Computed values

formula & case & theory & remark & result \\
\hline
bare W(110) surface & reaction AlMe2(OiPr) → AlC4H10O* + CH3* (AlMe2(OiPr) = isopropoxodimethylaluminium) at a full inhibitor layer of aniline (bound by aniline → C6H6N* + ½ H2; 2.7 per nm²), less one molecule per cell,, surface cell area 1.48 nm² & r2SCAN+rVV10 & - & Al–C distance of the forming or breaking bond in the activated complex 2.39 Å; Al–W distance of the forming or breaking bond in the activated complex 2.71 Å; C–W distance of the forming or breaking bond in the activated complex 2.33 Å \\
a-HfO2 slab with 6.7 surface OH per nm² & reaction [C6H4FN]H* + Hf(NMe2)4 → [C6H4FN]Hf(NMe2)3* + HNMe2 (Hf(NMe2)4 = tetrakis(dimethylamido)hafnium) at a full inhibitor layer of FC6H4NH2 (bound by FC6H4NH2 + OH* → C6H5NF* + H2O; 3.3 per nm²), A = 1.19 nm², P = 10 Pa & transition-state theory on ωB97M-V//r2SCAN+rVV10 & not checked against measurements; an unconfirmed saddle; one patch of a glass that a learned potential made; other bonds change too; with estimated vibrations & log10 of the rate constant from the adsorbed state in s⁻¹ at 250 °C -1.0 \\
clean TiN(100) surface & inhibitor layer of p-toluidine (bound by toluidine → C7H8N* + ½ H2), 1.78 nm² slab cell, inhibitor loading 0.6 molecules/nm² & r2SCAN+rVV10 & - & average length of the N–Ti bonds anchoring the molecules to the surface 2.09 Å; mean fragment charge (Bader) for the largest adsorbed piece of a molecule -0.69 e; inhibitor-induced change in the dipole moment of the cell, relative to the uninhibited surface, positive if its positive end points away from the surface -0.22 e Å \\
bare Cu(111) surface & reaction Ru(acac)2(CO)2 → C12H13O6Ru* + H* (by C-H scission; Ru(acac)2(CO)2 = bis(acetylacetonato)dicarbonylruthenium), surface cell area 1.48 nm² & optB88-vdW//r2SCAN+rVV10 & r2SCAN+rVV10 missed its lab check on barriers & ETS − E(separated reactants) 0.34 eV \\
(101)-oriented α-cristobalite SiO2 capped with 4.9 NH2 per nm² of surface & reaction N-H* + RuCp2 → N-Ru(C5H5)* + CpH (RuCp2 = bis(cyclopentadienyl)ruthenium), A = 1.63 nm², P = 10 Pa & transition-state theory on optB88-vdW//r2SCAN+rVV10 & r2SCAN+rVV10 missed its lab check on sticking probabilities; a higher saddle may lie on the way; the slab has a lower form; the surface is metastable, as it has a lower form & log10 of the net rate per site in s⁻¹ at 150 °C, ignoring competing reactions -18.5; log10 of the net rate per site in s⁻¹ at 250 °C, ignoring competing reactions -14.4; log10 of the net rate per site in s⁻¹ at 350 °C, ignoring competing reactions -11.9; log10 of the net rate per site in s⁻¹ at 450 °C, ignoring competing reactions -10.2 \\
bare Ru(0001) surface & reaction C3H7O* + H2O → iPrOH + OH* at a full inhibitor layer of isopropanol (bound by iPrOH → C3H7O* + ½ H2; 3.8 per nm²), surface cell area 1.57 nm² & optB88-vdW//r2SCAN+rVV10 & r2SCAN+rVV10 missed its lab check on layers' densities and losses; a lower path may exist; a structure isn't fully relaxed & ETS − E(separated reactants) 0.12 eV \\